First-principles data

clean Mo(110) compared with amorphous SiO2 with an OH density of 4.1 nm⁻², initial uptake of Mo(CO)6 after the inhibitor butylamine (100 Pa; a layer with a one-molecule gap in each cell wherever it stays), precursor partial pressure 10 Pa by transition-state theory on r2SCAN+rVV10 (no better than guessing on published processes) (remark: this method missed its lab check on sticking probabilities; first steps on ideal surfaces, not a film's selectivity; one patch of a glass that a learned potential made; the slab has a lower form; this approach missed its lab check on selectivity) => log10 of the uptake rate ratio of Mo(110) to SiO2 at 150 °C -9.0